First-principles data

DFT (r2SCAN) gives the (11-20) face of lithium niobite (LiNbO2) (4.3 Å thick film) an E_vac − E_VBM of 3.0 eV.

DFT (LDA) gives a (11-20)-oriented In2PSb surface in P3m1 (8.9 Å thick film) an E_vac − E_VBM of 5.2 eV.

RPBE predicts that a (1 1 0)-oriented anatase TiO2 surface in I4_1/amd (12.0 Å thick film) has an E_vac − E_VBM of 6.6 eV. Experiment gives TiO2 (anatase, I41/amd) an ionisation energy of 7.3 eV (valence band maximum relative to vacuum).

DFT (LDA) gives a sheet of WSeTe in Pm (1 layer) an E_vac − E_VBM of 5.2 eV.

revPBE gives a (11-20)-oriented Al2PAs surface in R3m (7.9 Å thick film) an E_vac − E_VBM of 5.5 eV.

DFT-PBE predicts that a (1 0 0)-oriented InGaSTe surface in Pmn2_1 (8.2 Å thick film) has an E_vac − E_VBM of 5.4 eV.

rev-vdW-DF2 gives a free-standing 2D crystal of SnBiSbTe4 in R3m (2-layer stack) (remark: doubtful) an E_vac − E_VBM of 5.0 eV.

HSE06@PBE predicts that a (10-10)-oriented Li3Al2GaO6 surface in P31m (9.3 Å thick film) has an E_vac − E_VBM of 7.2 eV.

DFT (LDA) predicts that a sheet of MoSeTe in P63mc (2 layers) (remark: doubtful) has an E_vac − E_VBM of 5.7 eV.

DFT (r2SCAN) gives a free-standing 2D crystal of Al4TeSeSO (remark: doubtful) an E_vac − E_VBM of 4.8 eV.

r2SCAN+rVV10 predicts that a free-standing 2D crystal of MgZnI4 in P2/m (2-layer stack) has an E_vac − E_VBM of 6.5 eV.

DFT (LDA) gives a (1 1 1)-oriented Si surface (slab thickness 12.5 Å, H-passivated) an E_vac − E_VBM of 4.9 eV.